Simulation summary

Compound; System; Method; DOS near E_F (about ±0.4 eV) [states/eV per atom]
TaW2SnS8; P(S) center (next to 3 W) in a sheet, 1 in 32; HSE06; 0.190